Simulation summary

## CHC(C)C(CH3)CO* → CCC(CH3)CO* + CH* on Ru(10-15)
r2SCAN+rVV10//rev-vdW-DF2 results
remark: the same calculation in rev-vdW-DF2 missed its lab check
transition-state energy relative to the adsorbed reactant: 1.29 eV